First-principles data

When LiLuCl4 (I41/a, tetragonal) is calculated with r2SCAN, the m_e* is 1.97 m_e.
When Sc4CSb2 (I4/mmm, tetragonal) is calculated with PET-OMat-S (machine-learned potential), the G_VRH is 36.02 GPa, the modulus of elasticity (Hill average) is 93.57 GPa, the single-crystal elastic constant C11 is 159.6 GPa, the single-crystal elastic constant C12 is 29.75 GPa, the single-crystal elastic constant C13 is 37.62 GPa and the single-crystal elastic constant C33 is 170.3 GPa.
When Pt7Sn (Fm-3m, cubic) is calculated with WC, the DOS near E_F (about ±0.2 eV) is 1.134 states/eV per atom.
When Al4GeSb2Se (I-42m, tetragonal) is calculated with HSE06, the mean atomic volume is 26.6 Å³ per atom.
We ran PBEsol on L12 Fe3Pt (Pm-3m, cubic) (+4.5% axial strain along [110] at fixed cross-section) and found that its mean Fermi velocity ⟨v_F⟩ is 3.123 10⁵ m/s, its spin polarization ratio near the Fermi energy is -62.73 %, its highest spin moment of any atom is 2.796 μ_B, its strain-induced change in total energy is 17.61 meV atom⁻¹ and its uniaxial normal stress (compression negative) is 10.04 GPa. In the lab, unstrained Fe3Pt (ordered fcc, Pm-3m) shows an ordered moment of 2.7 μB (for Fe).
When CdSc4Ir2 (R-3m, rhombohedral) is calculated with HSE03, the calculated E_gap is 0.00 eV.
When Ta2Pt (I4/mcm) is calculated with PBEsol, the mean atomic volume is 17.3 Å³ per atom.
When Zr3O (R-3c, rhombohedral) (+2.25% axial strain along [11-20] at fixed cross-section) is calculated with PET-OMat-S (machine-learned potential), the strain-induced change in total energy is 5.072 meV atom⁻¹ and the uniaxial normal stress (compression negative) is 3.872 GPa.